Computed values

Au6Cu6Sc (Immm) by r2SCAN meta-GGA -> average Bader volume of Sc 11.1 Å3, average Bader volume of Cu 11.1 Å3, average Bader volume of Au 20.0 Å3
UMgLi2S4 (P2/m) by r2SCAN shifted to the HSE06 gap -> calculated optical absorption onset relative to Eg 0.33 eV, absorption threshold for vertical transitions at α = 10 μm⁻¹ 2.70 eV, direct absorption coefficient at 589 nm 0.00 per μm, maximum theoretical PV efficiency for a 0.5-micrometer-thick absorber (direct absorption only) 11.6 %
C4H5O3F3 (P-1) by r2SCAN+rVV10 -> energy above the convex hull 188 meV per atom, cohesive energy (E_coh) 4.58 eV atom⁻¹, theoretical density 1.87 g/cm^3
Pd4CaAs3 (P4/mmm) by r2SCAN meta-GGA -> volume per atom 18 Å³/atom